Computed values

[PET-OMat-S (machine-learned potential)] Co2Pt5Ni3 (C2/m): wavenumber of the lowest-lying optical phonon at the Brillouin zone centre (negative if imaginary) = 74.17 1/cm
[PET-OMat-S (machine-learned potential)] Au5Sn4 (I4/m, #87): wavenumber of the lowest-lying optical phonon at the Brillouin zone centre (negative if imaginary) = 31.91 1/cm